Calculated properties

* adsorbed Ru monomer on a pseudomorphic Nb double layer on Ta(110): r2SCAN+rVV10 (remark: the added element's arrangement is assumed) d_min(adatom–Nb) at the lowest-energy adsorption site 2.38 Å, perpendicular height over the clean surface's highest atom, in the most favorable site 1.69 Å, net Bader charge at the lowest-energy adsorption site -0.93 e, magnitude of the Hirshfeld atomic spin population N↑ − N↓ of the adatom at the minimum-energy site 0.00 μ_B
* one W ad-atom on W(110) covered by 1.0 ML of pseudomorphic Nb: r2SCAN+rVV10 (remark: functionals disagree on its spin; the added element's arrangement is assumed) shortest adatom–Nb bond length at the saddle point of the hop with the lowest activation energy 2.43 Å, adatom z coordinate at the saddle point of the easiest hop, with the clean surface's topmost atom at z = 0 1.89 Å, Bader charge at the saddle point for the most favorable hop -0.59 e, magnitude of the adatom's Hirshfeld spin moment at the transition state of the lowest-barrier hop 0.35 μ_B
* a single Cu adatom on one layer of pseudomorphic Nb on Mo(110): r2SCAN+rVV10 (remark: the added element's arrangement is assumed) d_min(adatom–Nb) at the lowest-energy adsorption site 2.57 Å, perpendicular height over the clean surface's highest atom, in the most favorable site 2.00 Å, net Bader charge at the lowest-energy adsorption site -0.44 e, magnitude of the Hirshfeld atomic spin population N↑ − N↓ of the adatom at the minimum-energy site 0.00 μ_B